monoclinic hafnium oxide (space group #14), Si$_\text{Hf}$–Nb$_\text{Hf}$ center, charge -2, spin 1/2, about C1 symmetry, nucleus: O with 3 Hf at 2.07 to 2.15 Å, 6.22 Å from the atom with the most spin by HSE (remark: may be spin-contaminated) → principal ¹⁷O hyperfine value (smallest in size) 23.5 MHz, principal ¹⁷O hyperfine value (middle in size) 23.6 MHz, principal ¹⁷O hyperfine value (largest in size) 35.3 MHz, core-polarization part of the isotropic ¹⁷O hyperfine coupling -2.59 MHz